Calculated properties

compound; space group; system; functional; remark; result
reduced-density amorphous InGaZnO4 (ρ = 5.24 g cm⁻³); -; "In atom (bonded to 5 O; 3.70 Å from the defect) at interstitial H (charge -1; as H on metal; nearest metals In at 1.8 Å, Zn at 2.7 Å, Zn at 2.7 Å, Ga at 2.9 Å and Ga at 3.3 Å)"; r²SCAN; "not checked against measurements; a learned potential made the glass; usually not the lowest form at this charge; without the cell's charged background, about 0.2 eV higher per unit of positive charge; with the core hole its sign may differ"; "initial-state In 1s binding energy relative to the average for indium in the defect-free film 0.23 eV; initial-state In 1s core-level binding energy shift relative to the same atom in the defect-free structure -0.15 eV"
gaseous Bi(SH)3; -; name: tris(sulfanyl)bismuth; ωB97M-V//ωB97X-D3(BJ); -; "cation relaxation energy (E_relaxed − E_neutral geometry) -0.63 eV; ΔE_relax (anion, neutral geometry → anion geometry) -1.26 eV"
MoSi2; I4/mmm, no. 139; zirconium on the molybdenum sublattice at the (110) stacking fault, with a shift of 1/4[1-11]; r²SCAN; -; "Bader charge on Zr at the site closest to the fault plane 1.20 e; shortest interatomic distance from Zr at the site adjacent to the fault plane (closest site) 2.609 Å; QTAIM charge of Zr at a site remote from the fault 1.16 e; shortest bond length of Zr in the bulk-like region away from the fault 2.634 Å; defect relaxation volume away from the fault, in the bulk-like region 8.4 Å3"
beta-Si3N4; -; Ti interstitial (Ti_i), charge 0, spin 1, about Ci symmetry, nucleus: Si with 4 N at 1.73 to 1.74 Å, 3.47 Å from the atom with the most spin, mean of 2 alike, the higher in isotropic coupling's size of 2 such; r2SCAN on HSE06 geometries; this charge is never the stable one; net spin within the atom's Voronoi cell 0.009 electrons
(101) surface of α-cristobalite SiO2 with 4.9 Q³ silanols/nm²; -; "band of the Si-O stretch of OH bonded to Si (mixed with the motion of the slab's own bonds; the higher in wavenumber of 2 such; one mode per cell) at the reacting site after the step O-H* + Hf(MeCp)2Me(OMe) → O-Hf(MeCp)2(OMe)* + CH4, 1.6 nm² cell"; rev-vdW-DF2; "not checked against measurements; the product may have lower forms"; IR intensity per cell with the field normal to the surface 8.1 km/mol
4H-SiC; -; O–P defect pair (OC–PSi), 4H polytype, charge +2, spin 1/2, on the hexagonal site of C and the quasi-cubic site of Si, about Cs symmetry, nucleus: C with 4 Si at 1.88 to 1.89 Å, 4.58 Å from the atom with the most spin; DD-PBE0 on HSE06 geometries; -; "carbon-13 contact hyperfine coupling 11.9 MHz; ¹³C anisotropic hyperfine parameter b (A∥ = a + 2b) 2.13 MHz; net spin within the atom's Voronoi cell 0.020 electrons"
Sigma 25 (534)[11-2] symmetric tilt CSL boundary in Fe (BCC); -; -; r²SCAN; r2SCAN probably overstates its magnetism; shortest Fe-Fe distance 2.29 Å
monoclinic HfO2; P21/c; Cu on Hf's site, charge 0, spin 1/2, about C1 symmetry, nucleus: Hf with 7 O at 2.04 to 2.24 Å, 2.09 Å from the atom with the most spin; PBEsol on HSE06 geometries; a lower, rearranged state exists; net spin within the atom's Voronoi cell -0.006 electrons
Ru(0001)-(1×1)-H with H in all fcc hollows; -; "C atom (in C3H2CoNO4; bonded to O and Co; one of 3 alike) of reacted Co(CO)3(NO) (turned into C3HCoNO4 (with H from the slab, on H and Ru)), coverage 0.99 per nm²"; PBEsol ΔSCF on r2SCAN+rVV10 geometries; "not checked against measurements; other products may be lower"; C 1s CLS with the bare substrate's work function added, vs. gaseous Co(CO)3(NO) (C site bonded to O and Co) -2.36 eV
SiH2(NEt2)2 adsorbed on fluorinated α-Al2O3(0001), with 15.3 bridging F per nm²; -; coverage 0.73 per nm², intact; rev-vdW-DF2//r2SCAN+rVV10; not checked against measurements; E_slab+ads − E_slab − E_ads,free -0.48 eV
unsupported 8-cation-layer (100) slab cleaved from ferroelectric o-Hf0.5Zr0.5O2 (Pca21); -; polar axis c, Hf and Zr in alternate planes, with 2 H2O taken up on each face per 26 Å² cell; PBEsol on r2SCAN+rVV10 geometries; the same calculation in r2SCAN+rVV10 missed its lab check; "E_surf (mean of both faces, relative to the crystal and free H2O at 0 K) -0.18 J/m²; adsorption energy per H2O relative to the bare film (negative if favorable) -1.379 eV"
substitutionally doped TiO2 (α-PbO2 prototype, 8 formula units) with Al occupying 2 of the Ti sites and F occupying 2 of the O sites; -; lowest arrangement found, stress-free; DFT-LDA; "the same calculation in r2SCAN+rVV10 missed its lab check; these methods wrongly put other TiO2 phases below rutile; the α-PbO2-type cell's phonons weren't tested"; energy relative to rutile 4.2 meV per formula unit
reaction IrBr3(g) + e⁻ → IrBr2(g) + Br⁻(g); -; -; ωB97M-V//ωB97X-D3(BJ); not checked against measurements; thermochemical onset at 0 K -1.41 eV
clean Pt(111) surface; -; inhibitor layer of acetylacetone (enol) (bound by Hacac → C5H7O2* + ½ H2), 1.67 nm² cell, 0.6 molecules per nm²; r2SCAN+rVV10; the first product reacted further; "mean d(C-Pt) of the bonds to the surface 2.12 Å; mean Q_Bader of a molecule's largest adsorbed fragment 0.14 e; supercell dipole moment change from the uninhibited surface, positive when the positive end points to the vacuum 0.63 e Å"
initially clean Cu(111) after adsorption of 18.2 H atoms per nm²; -; reaction 1/2 H2(g) → H(surface), 0.66 nm² cell; RPBE//r2SCAN+rVV10; r2SCAN+rVV10 missed its lab check; "coverage-averaged reaction energy, 0 → this coverage 0.06 eV; ΔEr averaged over the coverage interval starting at 13.7 nm⁻² and ending at this coverage 0.34 eV"
θ-CuGa2; P4/mmm; (100) top surface, current along [010], single crystal with fully diffuse surfaces; r2SCAN + a Boltzmann size-effect model; "not checked against measurements; its bulk resistivity comes from a calculation that missed its lab check"; "square-wire resistivity at 295 K and 5 nm linewidth 18.0 micro-ohm cm; square-wire resistivity at 295 K and 10 nm linewidth 12.3 micro-ohm cm; square-wire resistivity at 295 K and 20 nm linewidth 9.34 micro-ohm cm"